Relaxed structures from a DFT study of these cases:
- a layer of atomic N on the Si/Ti-terminated TiSi(210) surface; axes b < c < a, 10.3 N atoms/nm²
- subsurface interstitial N under the Si/Ti-terminated TiSi(210) surface; axes b < c < a
- inward diffusion of N at the Si/Ti-terminated TiSi(210) surface; axes b < c < a
- outward diffusion of N at the Si/Ti-terminated TiSi(210) surface; axes b < c < a
- the transition state for diffusion of N into the Si/Ti-terminated TiSi(210) surface; axes b < c < a

They can include metastable forms, forms that only their symmetry keeps from distorting, and reference structures, such as a clean host or a free molecule. Many lattices were held, and may come from another functional. Learned potentials proposed many of the starting structures, and made any amorphous part.

A slab (10 N, 40 Si and 40 Ti atoms), relaxed in rev-vdW-DF2 with the first 24 atoms held:
90
Lattice="10.9641 0 0 -4.5495 8.8918 0 0 0 24" pbc="T T F"
Si 2.249 3.132 5.5
Si 7.063 4.437 5.5
Si -0.026 7.578 5.5
Si 4.788 8.883 5.5
Ti 0.701 1.08 5.642
Ti 4.493 4.382 5.642
Ti -1.574 5.526 5.642
Ti 2.218 8.828 5.642
Ti 3.853 1.25 6.136
Ti 8.75 2.393 6.136
Ti 1.578 5.696 6.136
Ti 6.475 6.839 6.136
Si 6.18 2.338 6.278
Si 0.03 3.644 6.278
Si 3.905 6.785 6.278
Si -2.245 8.089 6.278
Si -0.157 1.901 7.926
Si 4.657 3.206 7.926
Si -2.432 6.347 7.926
Si 2.382 7.652 7.926
Ti 2.087 3.151 8.068
Ti 6.984 4.295 8.068
Ti -0.188 7.597 8.068
Ti 4.709 8.741 8.068
Ti 1.441 0.035 8.582
Ti 6.351 1.161 8.56
Ti -0.826 4.473 8.612
Ti 4.103 5.593 8.59
Si 3.764 1.095 8.678
Si 8.594 2.419 8.726
Si 1.505 5.558 8.711
Si 6.328 6.879 8.693
Si 2.222 1.981 10.323
Si 8.459 0.645 10.363
Ti 4.533 2.99 10.441
Si 6.119 5.133 10.351
Si -0.02 6.433 10.359
Ti -0.318 1.929 10.532
Ti -2.596 6.363 10.534
Ti 2.309 7.516 10.513
Ti 1.712 4.407 11.011
Ti 5.52 7.665 11.021
Ti -0.582 8.863 10.991
Si 6.248 1.07 11.077
Ti 7.734 3.241 11.09
Si 3.901 5.669 11.118
Si -0.849 4.336 11.237
Si -3.162 8.807 11.162
N 5.827 3.732 11.712
Si -2.36 5.23 12.844
Si -0.075 0.883 12.887
Ti 2.257 1.932 12.855
Ti -0.104 6.381 12.915
Si 1.497 8.392 12.866
Ti 8.296 0.721 12.952
Si 3.7 4.052 12.982
Ti 6.085 5.221 12.985
Ti 5.446 2.188 13.196
Ti 3.197 6.586 13.332
Ti -2.895 7.698 13.429
Si 3.862 0.134 13.577
Si 1.555 4.659 13.643
Si 5.537 7.617 13.606
Si 7.833 3.06 13.734
Ti -0.594 3.31 13.804
Si 1.671 2.807 15.14
Si 6.131 3.867 15.125
Si -0.907 7.296 15.207
Si 4.091 8.348 15.265
Ti -2.506 5.151 15.392
Ti 0.054 0.662 15.533
Ti 1.499 8.55 15.602
Si 2.95 6.247 15.829
N -1.149 3.943 15.894
Ti 3.072 0.96 16.031
Ti 0.562 5.345 16.041
Ti 5.598 6.214 15.978
Ti 8.334 1.95 16.073
Si -3.052 7.591 16.134
Si 5.407 2.092 16.374
N 1.526 6.905 16.638
N 6.758 1.113 16.772
Si -0.093 2.937 16.841
N 4.062 5.285 16.774
N 7.341 6.091 16.756
N 1.577 0.227 16.881
N 9.96 1.515 17.022
Ti 2.887 3.795 17.239
N 3.961 2.224 17.286
N 0.981 4.007 17.627

A slab (10 N, 40 Si and 40 Ti atoms), relaxed in rev-vdW-DF2 with the first 24 atoms held:
90
Lattice="10.9641 0 0 -4.5495 8.8918 0 0 0 24" pbc="T T F"
Si 2.249 3.132 5.5
Si 7.063 4.437 5.5
Si -0.026 7.578 5.5
Si 4.788 8.883 5.5
Ti 0.701 1.08 5.642
Ti 4.493 4.382 5.642
Ti -1.574 5.526 5.642
Ti 2.218 8.828 5.642
Ti 3.853 1.25 6.136
Ti 8.75 2.393 6.136
Ti 1.578 5.696 6.136
Ti 6.475 6.839 6.136
Si 6.18 2.338 6.278
Si 0.03 3.644 6.278
Si 3.905 6.785 6.278
Si -2.245 8.089 6.278
Si -0.157 1.901 7.926
Si 4.657 3.206 7.926
Si -2.432 6.347 7.926
Si 2.382 7.652 7.926
Ti 2.087 3.151 8.068
Ti 6.984 4.295 8.068
Ti -0.188 7.597 8.068
Ti 4.709 8.741 8.068
Ti 1.439 0.027 8.586
Ti 6.344 1.154 8.572
Ti -0.824 4.453 8.627
Ti 4.08 5.603 8.558
Si 3.774 1.107 8.697
Si 8.582 2.395 8.7
Si 1.497 5.559 8.667
Si 6.321 6.856 8.706
Si 2.245 1.974 10.324
Si 6.146 5.097 10.329
Si -0.022 6.43 10.34
Si 8.387 0.661 10.373
Ti -0.342 1.873 10.5
Ti 4.564 3.063 10.525
Ti -2.578 6.348 10.535
Ti 2.305 7.496 10.517
Ti 1.718 4.419 10.927
Ti 7.738 3.221 11
Ti 5.467 7.685 10.998
Ti -0.622 8.834 10.992
Si 6.175 1.157 11.141
Si 3.956 5.602 11.113
Si -3.196 8.779 11.147
Si -0.928 4.29 11.183
N 0.459 3.96 12.433
Si -2.48 5.167 12.819
Si 1.385 8.33 12.847
Si -0.181 0.762 12.855
Ti 2.093 1.95 12.858
Si 3.726 3.946 12.907
Ti 5.956 5.113 12.874
Ti -0.131 6.232 12.906
Ti 8.21 0.638 12.975
Ti 3.099 6.525 13.285
Ti 5.261 1.964 13.382
Ti -3.026 7.603 13.395
Si 3.696 0.014 13.554
Si 7.608 3.009 13.589
Si 5.433 7.485 13.579
Ti -0.793 3.199 13.84
Si 1.575 4.624 13.826
Si 5.974 3.805 15.075
Si 1.481 2.695 15.179
Si -1.051 7.169 15.165
Si 3.959 8.216 15.232
Ti 8.265 5.04 15.357
Ti -0.122 0.565 15.494
Ti 1.377 8.427 15.565
Si 2.786 6.072 15.767
N -1.372 3.829 15.934
Ti 2.932 0.859 15.98
Ti 8.14 1.864 15.986
Ti 5.442 6.101 15.965
Ti 0.359 5.228 16.119
Si -3.203 7.502 16.086
Si 5.258 1.992 16.279
N 1.391 6.762 16.598
N 6.597 1.008 16.724
N 7.186 6.022 16.734
N 1.428 0.141 16.828
N 3.905 5.164 16.757
Si -0.311 2.809 16.855
N 9.754 1.372 16.969
N 3.829 2.121 17.225
Ti 2.732 3.674 17.239
N 0.801 3.849 17.638

A slab (10 N, 40 Si and 40 Ti atoms), relaxed in rev-vdW-DF2 with the first 24 atoms held:
90
Lattice="10.9641 0 0 -4.5495 8.8918 0 0 0 24" pbc="T T F"
Si 2.249 3.132 5.5
Si 7.063 4.437 5.5
Si -0.026 7.578 5.5
Si 4.788 8.883 5.5
Ti 0.701 1.08 5.642
Ti 4.493 4.382 5.642
Ti -1.574 5.526 5.642
Ti 2.218 8.828 5.642
Ti 3.853 1.25 6.136
Ti 8.75 2.393 6.136
Ti 1.578 5.696 6.136
Ti 6.475 6.839 6.136
Si 6.18 2.338 6.278
Si 0.03 3.644 6.278
Si 3.905 6.785 6.278
Si -2.245 8.089 6.278
Si -0.157 1.901 7.926
Si 4.657 3.206 7.926
Si -2.432 6.347 7.926
Si 2.382 7.652 7.926
Ti 2.087 3.151 8.068
Ti 6.984 4.295 8.068
Ti -0.188 7.597 8.068
Ti 4.709 8.741 8.068
Ti 1.442 0.026 8.575
Ti 6.354 1.157 8.574
Ti -0.831 4.465 8.595
Ti 4.073 5.604 8.563
Si 3.776 1.108 8.69
Si 8.594 2.406 8.706
Si 1.501 5.551 8.715
Si 6.316 6.865 8.704
Si 2.248 1.984 10.305
Si 6.131 5.118 10.322
Si 8.408 0.671 10.371
Si -0.021 6.41 10.352
Ti -0.321 1.907 10.535
Ti 4.591 3.067 10.494
Ti -2.59 6.368 10.506
Ti 2.307 7.51 10.521
Ti 7.733 3.238 10.987
Ti 1.677 4.386 11.022
Ti 5.466 7.69 11.012
Ti -0.603 8.821 10.968
Si 6.191 1.159 11.135
Si 3.928 5.622 11.126
Si -3.194 8.791 11.146
Si -0.89 4.307 11.2
Ti 2.233 1.872 12.782
Si 3.76 3.906 12.804
Si -2.454 5.188 12.769
Ti 8.245 0.677 12.948
Si -0.127 0.799 12.919
Ti 5.968 5.146 12.853
Ti -0.157 6.305 12.885
Si 1.444 8.332 12.853
Ti 5.301 1.989 13.37
Ti 3.08 6.462 13.394
Ti -3.013 7.603 13.395
Si 3.748 0.015 13.531
Si 7.632 3.053 13.572
Si 1.494 4.464 13.633
Si 5.43 7.496 13.605
Ti -0.761 3.266 13.709
Si 1.321 2.408 14.967
Si 5.996 3.899 15.044
N 2.363 5.081 15.115
Si -1.049 7.232 15.149
Si 3.945 8.322 15.216
Ti 8.33 5.082 15.308
Ti 1.325 8.549 15.55
Ti -0.169 0.488 15.73
N -1.234 3.926 15.807
Ti 2.921 0.877 15.983
Ti 8.176 1.958 15.991
Ti 0.453 5.383 15.959
Ti 5.56 6.181 16.063
Si 5.254 2.072 16.198
Si 2.898 6.438 16.168
Si -3.136 7.479 16.176
N 6.614 1.139 16.701
N 1.345 6.961 16.704
Si -0.197 2.926 16.756
Ti 2.813 3.874 16.849
N 7.312 5.959 16.786
N 1.45 0.118 16.917
N 9.801 1.549 17.044
N 3.79 2.255 17.075
N 4.019 5.486 17.063
N 0.961 3.989 17.434

A slab (10 N, 40 Si and 40 Ti atoms), relaxed in rev-vdW-DF2 with the first 24 atoms held:
90
Lattice="10.9641 0 0 -4.5495 8.8918 0 0 0 24" pbc="T T F"
Si 2.249 3.132 5.5
Si 7.063 4.437 5.5
Si -0.026 7.578 5.5
Si 4.788 8.883 5.5
Ti 0.701 1.08 5.642
Ti 4.493 4.382 5.642
Ti -1.574 5.526 5.642
Ti 2.218 8.828 5.642
Ti 3.853 1.25 6.136
Ti 8.75 2.393 6.136
Ti 1.578 5.696 6.136
Ti 6.475 6.839 6.136
Si 6.18 2.338 6.278
Si 0.03 3.644 6.278
Si 3.905 6.785 6.278
Si -2.245 8.089 6.278
Si -0.157 1.901 7.926
Si 4.657 3.206 7.926
Si -2.432 6.347 7.926
Si 2.382 7.652 7.926
Ti 2.087 3.151 8.068
Ti 6.984 4.295 8.068
Ti -0.188 7.597 8.068
Ti 4.709 8.741 8.068
Ti 1.443 0.031 8.565
Ti 6.352 1.155 8.565
Ti -0.828 4.468 8.6
Ti 4.075 5.601 8.565
Si 3.776 1.112 8.702
Si 8.592 2.414 8.691
Si 1.499 5.553 8.714
Si 6.318 6.86 8.704
Si 8.406 0.676 10.324
Si 2.258 1.996 10.335
Si 6.126 5.117 10.337
Si -0.017 6.411 10.369
Ti -0.316 1.916 10.503
Ti 4.575 3.071 10.529
Ti -2.586 6.358 10.507
Ti 2.32 7.503 10.515
Ti 7.737 3.239 10.977
Ti 1.674 4.389 11.019
Ti 5.468 7.698 10.991
Ti -0.596 8.822 10.989
Si 6.197 1.164 11.118
Si 3.931 5.597 11.144
Si -3.174 8.795 11.11
Si -0.887 4.3 11.212
Si -0.11 0.798 12.82
Si -2.443 5.181 12.789
Si 1.473 8.342 12.828
Ti 8.277 0.697 12.851
Ti 2.221 1.839 12.86
Si 3.728 3.935 12.941
Ti 5.963 5.111 12.882
Ti -0.125 6.293 12.934
Ti -2.92 7.626 13.336
Ti 5.299 1.965 13.356
Ti 3.162 6.548 13.418
Si 7.633 3.04 13.552
Si 1.526 4.535 13.646
Si 5.574 7.497 13.572
Si -0.754 8.86 13.563
Ti -0.741 3.231 13.709
Si 1.495 2.683 15.121
Si 5.989 3.781 15.093
Si 4.093 8.481 15.05
Si -1.023 7.148 15.218
Ti 8.261 5.057 15.326
Ti -0.071 0.595 15.47
N 3.291 7.013 15.458
Ti 1.402 8.263 15.515
Ti 8.161 1.925 15.945
N -1.331 3.833 15.883
Ti 2.935 0.783 15.954
Ti 0.352 5.112 16.02
Si -3.258 7.478 15.971
Ti 5.244 5.964 16.072
Si 5.292 1.887 16.193
N 6.655 0.891 16.586
Si 2.561 6.036 16.644
N 7.062 6.035 16.634
N 1.391 0.1 16.773
Si -0.306 2.787 16.844
N 1.038 6.798 16.835
N 9.737 1.373 16.949
N 3.873 2.004 17.155
Ti 2.706 3.558 17.286
N 3.861 5.155 17.321
N 0.81 3.756 17.674

A slab (10 N, 40 Si and 40 Ti atoms), relaxed in rev-vdW-DF2 with the first 24 atoms held:
90
Lattice="10.9641 0 0 -4.5495 8.8918 0 0 0 24" pbc="T T F"
Si 2.249 3.132 5.5
Si 7.063 4.437 5.5
Si -0.026 7.578 5.5
Si 4.788 8.883 5.5
Ti 0.701 1.08 5.642
Ti 4.493 4.382 5.642
Ti -1.574 5.526 5.642
Ti 2.218 8.828 5.642
Ti 3.853 1.25 6.136
Ti 8.75 2.393 6.136
Ti 1.578 5.696 6.136
Ti 6.475 6.839 6.136
Si 6.18 2.338 6.278
Si 0.03 3.644 6.278
Si 3.905 6.785 6.278
Si -2.245 8.089 6.278
Si -0.157 1.901 7.926
Si 4.657 3.206 7.926
Si -2.432 6.347 7.926
Si 2.382 7.652 7.926
Ti 2.087 3.151 8.068
Ti 6.984 4.295 8.068
Ti -0.188 7.597 8.068
Ti 4.709 8.741 8.068
Ti 6.356 1.158 8.547
Ti 4.073 5.601 8.549
Ti 1.443 0.029 8.586
Ti -0.83 4.471 8.592
Si 3.776 1.11 8.711
Si 8.595 2.41 8.694
Si 1.497 5.552 8.718
Si 6.319 6.86 8.701
Si 2.247 1.991 10.345
Si 6.129 5.113 10.324
Si 8.408 0.678 10.354
Si -0.019 6.409 10.372
Ti -0.322 1.908 10.517
Ti 4.563 3.078 10.5
Ti -2.593 6.351 10.516
Ti 2.312 7.526 10.498
Ti 7.74 3.254 10.97
Ti 1.663 4.392 11.029
Ti 5.462 7.689 10.992
Ti -0.591 8.822 11.022
Si 6.193 1.223 11.071
Si 3.926 5.598 11.094
Si -0.887 4.289 11.209
Si -3.185 8.785 11.153
Si -2.46 5.151 12.8
Si 1.416 8.466 12.778
Ti 8.266 0.665 12.919
Si -0.135 0.793 12.861
Ti 2.163 1.885 12.876
Si 3.745 3.917 12.867
Ti 5.969 5.106 12.87
Ti -0.132 6.244 12.947
Ti 3.056 6.527 13.277
Ti 5.286 1.96 13.358
Ti -2.996 7.581 13.405
Si 3.675 0.047 13.581
Si 7.647 3.015 13.56
Si 5.448 7.495 13.553
Si 1.561 4.445 13.665
Ti -0.708 3.241 13.77
N 1.292 7.175 13.991
Si 6.01 3.763 15.067
Si 1.519 2.646 15.186
Si -1.1 7.148 15.244
Si 3.975 8.209 15.204
Ti 8.292 5.02 15.358
Ti -0.132 0.506 15.511
Si 2.838 5.979 15.721
Ti 1.292 8.292 15.694
N -1.342 3.773 15.865
Ti 5.467 6.075 15.919
Ti 2.946 0.809 16.033
Ti 8.18 1.861 15.962
Ti 0.377 5.151 16.109
Si -3.223 7.476 16.143
Si 5.307 1.934 16.283
N 1.485 6.614 16.645
N 6.661 0.95 16.695
N 3.949 5.053 16.687
N 7.18 5.965 16.742
Si -0.285 2.767 16.826
N 1.408 0.132 16.865
N 9.755 1.36 16.983
N 3.883 2.083 17.241
Ti 2.76 3.614 17.269
N 0.8 3.82 17.623

A slab (10 N, 40 Si and 40 Ti atoms), relaxed in rev-vdW-DF2 with the first 24 atoms held:
90
Lattice="10.9641 0 0 -4.5495 8.8918 0 0 0 24" pbc="T T F"
Si 2.249 3.132 5.5
Si 7.063 4.437 5.5
Si -0.026 7.578 5.5
Si 4.788 8.883 5.5
Ti 0.701 1.08 5.642
Ti 4.493 4.382 5.642
Ti -1.574 5.526 5.642
Ti 2.218 8.828 5.642
Ti 3.853 1.25 6.136
Ti 8.75 2.393 6.136
Ti 1.578 5.696 6.136
Ti 6.475 6.839 6.136
Si 6.18 2.338 6.278
Si 0.03 3.644 6.278
Si 3.905 6.785 6.278
Si -2.245 8.089 6.278
Si -0.157 1.901 7.926
Si 4.657 3.206 7.926
Si -2.432 6.347 7.926
Si 2.382 7.652 7.926
Ti 2.087 3.151 8.068
Ti 6.984 4.295 8.068
Ti -0.188 7.597 8.068
Ti 4.709 8.741 8.068
Ti 1.445 0.032 8.574
Ti 6.35 1.155 8.579
Ti -0.834 4.465 8.593
Ti 4.076 5.602 8.551
Si 3.773 1.113 8.694
Si 8.588 2.406 8.7
Si 1.496 5.55 8.711
Si 6.318 6.863 8.704
Si 2.256 1.999 10.337
Si 6.141 5.105 10.324
Si 8.412 0.669 10.365
Si -0.028 6.418 10.351
Ti -0.315 1.915 10.512
Ti 4.592 3.049 10.517
Ti -2.589 6.364 10.51
Ti 2.311 7.498 10.518
Ti 7.738 3.229 10.982
Ti 1.672 4.392 11.016
Ti 5.468 7.685 11.011
Ti -0.624 8.832 10.963
Si 6.201 1.147 11.149
Si 3.946 5.582 11.091
Si -3.189 8.8 11.128
Si -0.887 4.3 11.206
Si -0.105 0.826 12.847
Si -2.445 5.173 12.786
Si 1.422 8.316 12.811
Ti 2.211 1.866 12.873
Si 3.74 3.928 12.881
Ti 5.975 5.112 12.867
Ti -0.159 6.29 12.883
Ti 8.305 0.66 12.952
Ti 3.181 6.517 13.281
Ti 5.283 1.992 13.363
Ti -2.942 7.622 13.358
Si 7.666 3.009 13.568
Si 1.544 4.579 13.638
Si 5.537 7.509 13.592
Si -0.764 8.89 13.565
Ti -0.694 3.26 13.752
N 2.609 8.303 14.273
Si 1.521 2.724 15.142
Si 6.04 3.797 15.066
Si -1.05 7.175 15.184
Ti 8.305 5.08 15.33
Si 4.054 8.245 15.333
Ti -0.137 0.625 15.474
Si 2.879 5.897 15.744
Ti 1.234 8.379 15.712
N -1.322 3.842 15.852
Ti 5.427 6.081 15.936
Ti 2.94 0.869 15.968
Ti 8.245 1.981 16.04
Ti 0.411 5.25 16.029
Si -3.25 7.543 16.036
Si 5.307 2.012 16.298
N 1.58 6.705 16.576
N 6.651 0.979 16.65
N 3.987 5 16.748
N 7.192 6.045 16.684
N 1.435 0.159 16.811
Si -0.246 2.877 16.836
N 9.805 1.468 17.033
N 3.873 2.075 17.24
Ti 2.744 3.62 17.269
N 0.819 3.937 17.625

A slab (10 N, 40 Si and 40 Ti atoms), relaxed in rev-vdW-DF2 with the first 24 atoms held:
90
Lattice="10.9641 0 0 -4.5495 8.8918 0 0 0 24" pbc="T T F"
Si 2.249 3.132 5.5
Si 7.063 4.437 5.5
Si -0.026 7.578 5.5
Si 4.788 8.883 5.5
Ti 0.701 1.08 5.642
Ti 4.493 4.382 5.642
Ti -1.574 5.526 5.642
Ti 2.218 8.828 5.642
Ti 3.853 1.25 6.136
Ti 8.75 2.393 6.136
Ti 1.578 5.696 6.136
Ti 6.475 6.839 6.136
Si 6.18 2.338 6.278
Si 0.03 3.644 6.278
Si 3.905 6.785 6.278
Si -2.245 8.089 6.278
Si -0.157 1.901 7.926
Si 4.657 3.206 7.926
Si -2.432 6.347 7.926
Si 2.382 7.652 7.926
Ti 2.087 3.151 8.068
Ti 6.984 4.295 8.068
Ti -0.188 7.597 8.068
Ti 4.709 8.741 8.068
Ti 1.445 0.025 8.575
Ti 6.358 1.156 8.572
Ti -0.833 4.467 8.571
Ti 4.071 5.604 8.579
Si 3.785 1.106 8.703
Si 8.594 2.405 8.702
Si 1.498 5.558 8.686
Si 6.315 6.859 8.708
Si 2.259 1.979 10.319
Si 6.128 5.117 10.343
Si -0.019 6.397 10.322
Si 8.405 0.666 10.37
Ti -0.321 1.896 10.511
Ti 4.584 3.073 10.511
Ti -2.593 6.362 10.502
Ti 2.296 7.512 10.538
Ti 1.681 4.379 10.941
Ti 7.741 3.243 10.985
Ti 5.467 7.691 11.019
Ti -0.573 8.81 11.013
Si 6.205 1.192 11.127
Si -3.185 8.79 11.138
Si -0.887 4.286 11.159
Si 3.93 5.616 11.167
Ti 2.181 1.871 12.815
Si -2.439 5.17 12.755
Ti -0.132 6.261 12.84
Ti 8.243 0.652 12.948
Si -0.131 0.804 12.881
Si 3.801 3.898 12.899
Ti 5.999 5.12 12.902
Si 1.418 8.391 12.883
Ti 5.377 1.968 13.425
Ti -2.964 7.606 13.381
Si 3.704 0.101 13.549
Si 1.59 4.386 13.453
Ti 3.051 6.487 13.478
Si 7.728 3.035 13.595
Si 5.468 7.501 13.59
Ti -0.651 3.308 13.703
N 1.187 7.053 14.162
Si 1.655 2.726 15.105
Si 6.144 3.832 15.122
Si -1.022 7.297 15.189
Ti -2.51 5.143 15.295
Si 4.082 8.315 15.284
Ti -0.032 0.674 15.586
N -0.986 4.128 15.709
Ti 0.681 5.526 15.651
Ti 1.419 8.429 15.729
Ti 3.036 0.907 16.026
Ti 8.198 1.919 16.02
Ti 5.633 6.131 16.017
Si 3.047 6.335 16.142
Si -3.121 7.56 16.147
Si 5.369 2.018 16.314
Si -0.106 3.071 16.737
N 1.471 0.229 16.849
N 6.729 1.078 16.821
N 7.365 6.026 16.762
N 1.571 6.899 16.84
N 9.877 1.692 16.946
N 4.132 5.284 16.974
Ti 2.911 3.762 17.211
N 3.932 2.147 17.256
N 1.066 4.014 17.526

A slab (10 N, 40 Si and 40 Ti atoms), relaxed in rev-vdW-DF2 with the first 24 atoms held:
90
Lattice="10.9641 0 0 -4.5495 8.8918 0 0 0 24" pbc="T T F"
Si 2.249 3.132 5.5
Si 7.063 4.437 5.5
Si -0.026 7.578 5.5
Si 4.788 8.883 5.5
Ti 0.701 1.08 5.642
Ti 4.493 4.382 5.642
Ti -1.574 5.526 5.642
Ti 2.218 8.828 5.642
Ti 3.853 1.25 6.136
Ti 8.75 2.393 6.136
Ti 1.578 5.696 6.136
Ti 6.475 6.839 6.136
Si 6.18 2.338 6.278
Si 0.03 3.644 6.278
Si 3.905 6.785 6.278
Si -2.245 8.089 6.278
Si -0.157 1.901 7.926
Si 4.657 3.206 7.926
Si -2.432 6.347 7.926
Si 2.382 7.652 7.926
Ti 2.087 3.151 8.068
Ti 6.984 4.295 8.068
Ti -0.188 7.597 8.068
Ti 4.709 8.741 8.068
Ti 4.074 5.608 8.55
Ti 1.449 0.036 8.59
Ti 6.377 1.143 8.606
Ti -0.834 4.474 8.599
Si 3.781 1.116 8.702
Si 8.603 2.426 8.69
Si 1.488 5.536 8.69
Si 6.32 6.873 8.723
Si 2.254 2.014 10.341
Si 6.177 5.09 10.326
Si -0.044 6.404 10.348
Si 8.39 0.7 10.394
Ti 2.275 7.441 10.437
Ti -0.325 1.916 10.53
Ti 4.569 3.077 10.518
Ti -2.584 6.378 10.52
Ti 7.778 3.221 11.012
Ti 1.691 4.43 11.023
Ti -0.567 8.841 10.997
Si 6.152 1.254 11.13
Si 3.98 5.514 11.071
Ti 5.464 7.7 11.094
Si -0.862 4.312 11.224
Si -3.157 8.823 11.156
N 3.533 8.238 11.743
Si -2.396 5.23 12.8
Si -0.047 0.859 12.895
Ti 2.247 1.922 12.877
Si 3.793 3.975 12.918
Ti 6.011 5.191 12.872
Ti -0.114 6.354 12.898
Si 1.405 8.431 12.859
Ti 8.39 0.755 13.097
Ti 3.279 6.677 13.183
Ti 5.371 2.028 13.398
Ti -2.89 7.661 13.404
Si 3.793 0.07 13.593
Si 7.71 3.132 13.608
Si 1.618 4.677 13.659
Si 5.643 7.538 13.717
Ti -0.627 3.317 13.761
Si 1.601 2.783 15.14
Si 6.071 3.897 15.085
Si -0.927 7.248 15.22
Ti -2.578 5.13 15.343
Si 4.102 8.288 15.279
Ti 0.045 0.653 15.54
Ti 1.548 8.541 15.52
Si 2.867 6.141 15.661
N -1.253 3.884 15.872
Ti 3.031 0.936 16.006
Ti 8.281 1.979 15.982
Ti 5.541 6.164 16.013
Ti 0.471 5.264 16.05
Si -3.065 7.551 16.138
Si 5.365 2.074 16.285
N 1.473 6.839 16.487
N 6.726 1.12 16.715
N 3.955 5.221 16.684
Si -0.183 2.899 16.835
N 7.293 6.07 16.756
N 1.536 0.194 16.872
N 9.883 1.462 16.972
N 3.936 2.199 17.234
Ti 2.815 3.745 17.22
N 0.891 3.962 17.627

A slab (10 N, 40 Si and 40 Ti atoms), relaxed in rev-vdW-DF2 with the first 24 atoms held:
90
Lattice="10.9641 0 0 -4.5495 8.8918 0 0 0 24" pbc="T T F"
Si 2.249 3.132 5.5
Si 7.063 4.437 5.5
Si -0.026 7.578 5.5
Si 4.788 8.883 5.5
Ti 0.701 1.08 5.642
Ti 4.493 4.382 5.642
Ti -1.574 5.526 5.642
Ti 2.218 8.828 5.642
Ti 3.853 1.25 6.136
Ti 8.75 2.393 6.136
Ti 1.578 5.696 6.136
Ti 6.475 6.839 6.136
Si 6.18 2.338 6.278
Si 0.03 3.644 6.278
Si 3.905 6.785 6.278
Si -2.245 8.089 6.278
Si -0.157 1.901 7.926
Si 4.657 3.206 7.926
Si -2.432 6.347 7.926
Si 2.382 7.652 7.926
Ti 2.087 3.151 8.068
Ti 6.984 4.295 8.068
Ti -0.188 7.597 8.068
Ti 4.709 8.741 8.068
Ti 1.432 0.027 8.569
Ti 6.344 1.161 8.573
Ti -0.82 4.47 8.597
Ti 4.084 5.6 8.559
Si 3.765 1.112 8.669
Si 8.593 2.406 8.7
Si 1.511 5.557 8.709
Si 6.317 6.859 8.709
Si 8.378 0.652 10.346
Si 2.237 1.962 10.313
Si 6.153 5.095 10.332
Si -0.022 6.414 10.336
Ti -0.346 1.893 10.525
Ti 4.579 3.05 10.489
Ti -2.58 6.346 10.524
Ti 2.276 7.499 10.681
Ti -0.657 8.826 10.893
Ti 7.76 3.231 10.984
Ti 1.696 4.351 10.974
Ti 5.475 7.659 11.022
Si 3.96 5.56 11.116
Si -3.21 8.774 11.14
Si 6.157 1.129 11.152
Si -0.849 4.303 11.213
N 2.029 7.626 12.697
Ti 2.162 1.852 12.831
Si -2.327 5.196 12.824
Ti 0.142 6.453 12.848
Ti 8.128 0.499 12.869
Si -0.174 0.764 12.872
Si 3.773 3.857 12.867
Ti 6.036 5.085 12.877
Si 3.75 0.034 13.426
Ti 5.36 1.999 13.376
Ti 3.26 6.348 13.406
Ti -2.937 7.601 13.417
Si 7.747 2.985 13.565
Si 1.57 4.482 13.571
Si 5.508 7.479 13.624
Ti -0.63 3.229 13.749
Si 1.46 8.573 14.083
Si 1.636 2.699 15.131
Si 6.149 3.812 15.083
Si -0.795 7.247 15.198
Si 3.923 8.265 15.291
Ti -2.515 5.065 15.359
Ti -0.007 0.507 15.511
N -1.161 3.827 15.833
Ti 3.09 0.864 15.977
Ti 0.587 5.194 16.014
Ti 5.642 6.116 15.993
Si 2.995 6.158 15.98
Ti 8.283 1.906 16.061
Si -3.028 7.503 16.081
Si 5.4 2.045 16.358
Ti 1.463 8.383 16.566
N 1.57 0.157 16.814
Si -0.134 2.792 16.79
N 4.149 5.15 16.808
N 7.392 6.008 16.75
N 9.885 1.386 16.967
N 1.615 6.523 16.987
N 6.769 1.228 17.06
Ti 2.867 3.689 17.243
N 3.938 2.142 17.266
N 0.95 3.805 17.611
